CaAlSnGe2 in Cm / r²SCAN+SOC / density of states within about 0.4 eV of the Fermi level 0.221 states/eV per atom